{"formula": "MoP(10-10) [P-6m2]/AlTaO4(010) [Pbcn] junction", "xc": "r2SCAN+rVV10", "minimum interfacial distance [Å]": 2.71, "dipole potential step across the interface [eV]": -0.0403}
{"formula": "Ag(110) [Fm-3m]/Ag2BaSnS4(100) [I222] junction", "xc": "r2SCAN+rVV10", "minimum interfacial distance [Å]": 2.44, "dipole potential step across the interface [eV]": -0.758}
{"formula": "NbB(010) [Cmcm]/Bi2O2Se(103) [I4/mmm] junction", "xc": "r2SCAN+rVV10", "minimum interfacial distance [Å]": 2.02, "dipole potential step across the interface [eV]": -0.0736}
{"formula": "Ta2O5(100) [C2/c]/SiO2(101) [P41212] junction", "xc": "r2SCAN+rVV10", "minimum interfacial distance [Å]": 1.62}